We ran vdW-DF-C09 on AlCu2Mg2 in Immm (remark: doubtful: it includes the strain energy of another functional's geometry) and found that its formation energy is -0.13 eV/atom.

We ran MS2 on In3PtRh2Mg3 in P-62m and found that its formation energy is -0.47 eV/atom.

When NbMoCuAl5 in Pmm2 is calculated with r²SCAN, the formation energy is -0.35 eV/atom.

We ran HSE on LiNa2Sb in F-43m and found that its formation energy is -0.55 eV/atom.